Computed values

At the TASK level, C interstitial defect in the vicinity of the nitrided SiO₂/4H-SiC{0001} polar-face interface (5.6 Å into the amorphous SiO2 from interface 1, the Si face, (0001), of 4H-SiC against nitrided SiO2, bonded to 1 O + 1 Si at charge +2, bonded to 1 O + 2 Si at charge -1) (remark: one site in one model; includes a wider rearrangement of the stack; the same calculation in HSE06 missed its lab check) shows an effective correlation energy U for defect charge q = 0 of 3.89 eV.